Crystal, Space group, Functional, Remark, Result
RhPS, P213, r2SCAN, signs depend on the cell's orientation, piezoelectric constant e14 0.13 C/m2
CaCd2P2, P-3m1, HSE06+SOC, -, relaxation-time-normalized electrical conductivity of the undoped crystal at 900 K 0.00028 ×10¹⁸ per Ω m s